Within DFT-PBE, CN5Zr6(100) (C2/m, monoclinic) (14.7 Å thin film) is found to have a surface energy of 2.4 J/m².
Within PBE+D3(BJ), wurtzite CdSe(10-10) (P63mc, hexagonal) (14.9 Å thin film) (remark: doubtful: it includes the strain energy of another functional's geometry) is found to have a surface energy of 0.5 J/m².